RPBE gives O at the Σ9 symmetric tilt boundary with GB plane (114) and tilt axis [1-10] in bcc W (A = 0.85 nm² per solute) (remark: the same calculation in r2SCAN missed its lab check) a segregation energy from an interstitial site in bulk W (negative if bound) (most stable site) of -2.84 eV.